Simulation summary

r²SCAN+U run on Cr₅O₈ (C2, monoclinic) finished: ΔHf = -2.29 eV/atom
HSE06 run on RbBaNiO₃ (P2₁/m, monoclinic) finished: total magnetic moment per atom = 0.00 μB per atom